Simulation summary

- anatase (TiO2), Ni_Ti, charge -1, spin 1/2, about D2d symmetry, nucleus: Ni with 6 O at 1.85 to 1.99 Å, part of the defect and with the most spin: r²SCAN on HSE06 geometries (remark: not checked against measurements) NQCC of ⁶¹Ni 28.2 MHz
- Cl impurity at the bcc W Σ5 (310)[001] symmetric tilt GB, solute coverage 1.26 atoms/nm²: PBEsol (remark: the same calculation in r2SCAN missed its lab check) segregation energy at the most stable site, relative to the most stable site in bulk W (negative = bound) -2.04 eV
- Ta4N3 (I4/mmm), Be on N's site, vacancy-ordered rock-salt structure, the lowest of the inequivalent sites: PBEsol on r²SCAN geometries (remark: not checked against measurements) Be impurity formation energy, referenced to bulk Be and N2 3.94 eV
- triclinic Ge4SeS3 (P-1), B_Se, alloy with ordered site occupancies, growth conditions best suited to forming the defect, μ_B − μ_B(elemental) = -0.38 eV, μ_Se − μ_Se(elemental) = -0.48 eV: r²SCAN+rVV10 with HSE06 band edges (remark: not checked against measurements) formation energy at the VBM for charge state -3 5.72 eV
- thermal ALD of Cu on Cu(111) from Cu(P(CH3)3)(acac), then HCHO, doses: 10 Pa for 2 s then 100 Pa for 10 s, with 5 s purges, acac: acetylacetonate: a mean-field microkinetic model on r²SCAN+rVV10//rev-vdW-DF2 (worse than guessing on published processes) (remark: this model missed its lab check; the model has no sink for the precursor's carbon, so any that stays limits growth; unlimited, CVD-like growth from an endless supply of gas, with solid C favoured) net growth per cycle (GPC) of Cu at 300 °C 8900 atoms/nm²
- cubic Rh (Fm-3m), random distribution of Ta on the Rh sublattice, c = 2.9/100 per lattice site: r²SCAN on PBEsol geometries g(EF), electronic density of states per atom at the Fermi level 1.1 states/(eV atom)
- Gd-doped polar orthorhombic HfO2 (Pca2₁) with Gd on 12.5% of cation sites and charge-compensating vacancies on 3.12% of O sites, (111) layer strained biaxially by 0%, random alloy modelled by a single Hf28Gd4O62 SQS, no domain walls, long axis as 1 and polarization direction as 3, fluorite taken as the nonpolar reference: LDA (remark: not checked against measurements) stiffness coefficient C11 354 GPa, stiffness coefficient C22 389 GPa, stiffness coefficient C33 390 GPa, stiffness coefficient C23 140 GPa, stiffness coefficient C13 129 GPa, stiffness coefficient C12 156 GPa
- theta-Al2O3 (C2/m), Ga on Al's site next to a vacancy of O, charge -1, spin 1/2, on the Al site with 4 O at a mean 1.77 Å and the O site with 3 Al at a mean 1.79 Å, about C1 symmetry, nucleus: Al with 3 O at 1.81 to 1.88 Å and 1 Ga at 2.42 Å, 2.99 Å from the atom with the most spin: PBEsol on HSE06 geometries e²qQ/h of ²⁷Al -7.80 MHz, spin density integrated over the atom's Voronoi cell 0.181 electrons
- the gas-phase protolysis Si(CH3)4 + HI → SiI(CH3)3 + CH4: ωB97X-D3(BJ) entropy of the singlet transition state relative to the separated reactants at 298 K and 1 bar -128.8 J/(mol K), ΔE_ZPE (singlet TS minus separated reactants) 11.8 kJ mol⁻¹
- a-InGaZnO4 obtained at a quenching rate of 3 K ps⁻¹, O atom (bonded to 2 In and 2 Zn; 3.27 Å from the defect) at an O vacancy holding one H (charge +1; as H on metal; the missing O was bonded to 1 In, 1 Ga and 1 Zn; nearest metals Zn at 1.8 Å, In at 2.0 Å, Ga at 2.5 Å, Ga at 3.3 Å and In at 3.7 Å): LAK on r²SCAN geometries (remark: such values missed their lab check; a learned potential made the glass) ¹⁷O QCC (C_Q) 3.74 MHz
- zinc-blende GaP, Ti_Ga, charge -1, spin 1, about Td symmetry, nucleus: P with 4 Ga at 2.35 to 2.36 Å, 5.97 Å from the atom with the most spin, mean of 12 alike: r²SCAN on HSE06 geometries (remark: the isotropic part lacks core polarization) isotropic component of the phosphorus-31 hyperfine tensor 4.09 MHz, b(³¹P) (A∥ = a + 2b) 0.46 MHz
- dissociation of adsorbed Ni(CH2CHCH2)2 into Ni(CH2CHCH2)(CH2CCH2)* and H* on Si-terminated NiSi2(111) bearing 5.2 CH3 per nm², lateral cell area: 1.15 nm²: RPBE//rev-vdW-DF2 (remark: the surface itself rearranges) transition-state level on the energy profile, with the gas-phase reactant as zero 2.27 eV